Calculated properties

r²SCAN gives ZrTi2WC4 (C2/m) a volume of 11 Å³/atom.

r²SCAN+D3(BJ) predicts that orthorhombic PbH₃Br (Cmc2₁, #36) has a volume of 19 Å³/atom.